DFT results

## CaPdAl2 (Cmcm)
r²SCAN results
4d-projected electron count per Pd site in the occupied bands: 9.4
occupied Pd 4d band centre relative to EF: -3.96 eV
3p-projected electron count per Al site in the occupied bands: 2.5
occupied Al 3p band centre relative to EF: -2.67 eV

## orthorhombic Mg3Ni (Pnma)
r²SCAN results
3d-projected electron count per Ni site in the occupied bands: 9.2
occupied Ni 3d band centre relative to EF: -1.50 eV